Q: What does r2SCAN give for intermetallic Rh₂ZrSn (Pmmn)?
A: The imaginary part of the dielectric constant due to interband transitions at 3 eV is 15 and the imaginary part of the dielectric constant due to interband transitions at 5 eV is 13.

Task: estimate the r2SCAN result for intermetallic Ti₂CoPd (P4/mmm).
Answer: imaginary part of the dielectric constant due to interband transitions at 3 eV 17 and imaginary part of the dielectric constant due to interband transitions at 5 eV 11